First-principles data

Sc3ZnN2 in P6_3/mmc by r²SCAN -> shear modulus 63 GPa, Young's modulus 162 GPa
AuCu3-type Ga3Lu by r²SCAN -> shear modulus 42 GPa, Young's modulus 108 GPa
NiTaSi in Pnma by r²SCAN -> shear modulus 108 GPa, Young's modulus 282 GPa
PdNi2Si in Cmcm by r²SCAN -> shear modulus 67 GPa, Young's modulus 182 GPa
Y8CN3 in R-3m by r²SCAN -> shear modulus 28 GPa, Young's modulus 74 GPa
Ti2Se in P6_3/mmc by r²SCAN -> shear modulus 66 GPa, Young's modulus 167 GPa
Ba3Sb2O8 in R-3m by r²SCAN -> shear modulus 30 GPa, Young's modulus 79 GPa
A15 Nb3Sb by r²SCAN -> shear modulus 87 GPa, Young's modulus 225 GPa
GaMgLi2 in F-43m by r²SCAN -> shear modulus 27 GPa, Young's modulus 65 GPa
BiLa3O6 in Ia-3 by r²SCAN -> shear modulus 41 GPa, Young's modulus 110 GPa
In2Si2O7 in C2/m by r²SCAN -> shear modulus 69 GPa, Young's modulus 182 GPa
pyrochlore Y2Ti2O7 in Fd-3m by r²SCAN -> shear modulus 111 GPa, Young's modulus 281 GPa
Y5Pb3 in P63/mcm by r²SCAN -> shear modulus 44 GPa, Young's modulus 107 GPa
eta-Hf3N2 by r²SCAN -> shear modulus 152 GPa, Young's modulus 371 GPa
orthorhombic CaHfO3 in Pnma by r²SCAN -> shear modulus 101 GPa, Young's modulus 253 GPa
Ag17Cu23 in P1 by r²SCAN -> shear modulus 30 GPa, Young's modulus 83 GPa
FeNi3S4 in P-43m by r²SCAN -> shear modulus 26 GPa, Young's modulus 67 GPa
Ga2MgSc2 in P4/mbm by r²SCAN -> shear modulus 50 GPa, Young's modulus 122 GPa
Tc2MoHf in Fm-3m by r²SCAN -> shear modulus 116 GPa, Young's modulus 300 GPa
GaV2C MAX phase by r²SCAN -> shear modulus 132 GPa, Young's modulus 321 GPa
CrY3C3 in Cmcm by GGA-PBEsol -> shear modulus 68 GPa, Young's modulus 172 GPa
In4Ni2Sc3 in P-6 by r²SCAN -> shear modulus 56 GPa, Young's modulus 140 GPa
Ni2Nb2Si3 in Cmcm by r²SCAN -> shear modulus 88 GPa, Young's modulus 230 GPa
MgB2O4 in C2/c by r²SCAN -> shear modulus 102 GPa, Young's modulus 253 GPa